{"formula": "AgSbGa2S5", "case": "sheet, +2% biaxial strain in its plane", "xc": "PBEsol+D3(BJ)", "remark": "doubtful: the k-mesh, or the interpolation on it, may be too coarse", "WF [eV]": 3.96}
{"formula": "Pt1 Se2 Ta1 Te2", "case": "2D sheet", "xc": "DFT-r2SCAN", "remark": "doubtful", "WF [eV]": 4.39}
{"formula": "Ge2 S3 Te1", "case": "2D sheet, +0.8% biaxial strain in its plane", "xc": "DFT-PBEsol", "remark": "doubtful", "WF [eV]": 5.31}
{"formula": "niobium molybdenum sulfide (NbMoS4)", "case": "2D sheet, +2% biaxial strain in its plane", "xc": "DFT-r2SCAN", "WF [eV]": 6.22}
{"formula": "CrSbS4", "case": "sheet", "xc": "DFT-PBEsol", "remark": "not the ground state", "WF [eV]": 6.06}
{"formula": "niobium disulfide", "case": "2D sheet, +1% uniaxial strain in its plane, at right angles to a shortest lattice vector", "xc": "MS2", "WF [eV]": 5.41}
{"formula": "VOCl", "case": "sheet, +1.2% biaxial strain in its plane", "xc": "WC", "WF [eV]": 5.35}
{"formula": "Re1 S3 Se1 W1", "case": "2D sheet, +2% uniaxial strain along a shortest lattice vector, other dimensions held", "xc": "DFT-PBEsol", "remark": "doubtful", "WF [eV]": 4.13}
{"formula": "Nb2 S3 Te1", "case": "2D sheet, -0.8% uniaxial strain along a shortest lattice vector", "xc": "DFT-HSE06", "remark": "doubtful", "WF [eV]": 5.99}
{"formula": "Cd4 Se3 Te1", "case": "2D sheet", "xc": "DFT-PBEsol", "remark": "doubtful", "WF [eV]": 4.80}
{"formula": "hafnium zirconium titanium selenide (HfZrTi2Se8)", "case": "2D sheet, +0.5% uniaxial strain in its plane, at right angles to a shortest lattice vector", "xc": "DFT-PBEsol", "WF [eV]": 5.32}
{"formula": "VBr3", "case": "sheet", "xc": "DFT-PBEsol", "WF [eV]": 5.44}
{"formula": "S3 Se1 Ti1 W1", "case": "2D sheet", "xc": "DFT (LDA)", "remark": "doubtful", "WF [eV]": 6.04}
{"formula": "molybdenum ditelluride", "case": "2D sheet, +3.2% biaxial strain in its plane", "xc": "AM05", "WF [eV]": 4.56}
{"formula": "Au3 Ga3 Se4 Te2", "case": "2D sheet, on the lattice of In3Ga3Se4Te2", "xc": "PBEsol+D3(BJ)", "remark": "doubtful", "WF [eV]": 5.26}
{"formula": "HfZrTaS6", "case": "sheet, +1.2% biaxial strain in its plane", "xc": "r2SCAN+rVV10", "remark": "doubtful", "WF [eV]": 5.26}